Calculated properties

TASK predicts that an As dangling bond (backed by one Al, one Ga and one In) with added OH near the interface of Al2O3 on As-terminated In0.5Ga0.5As(001) (0.8 Å into In0.5Ga0.5As from its As-terminated (001) underside, which forms interface 2 with Al2O3) (remark: one site in one model; a lower structure may be missing; the passivant doesn't stay bonded at the defect; the defect moves or rebonds away from this site; the same calculation in HSE06 missed its lab check) has a thermodynamic charge-state transition energy (-1/-2) from the valence band top of In0.5Ga0.5As of 0.05 eV.